- amorphous Si83La10Al7 oxynitride with 62% N: r²SCAN+rVV10 (remark: a learned potential made the glass) electronic dielectric constant εel 3.66, static dielectric constant (electronic + ionic) 9.26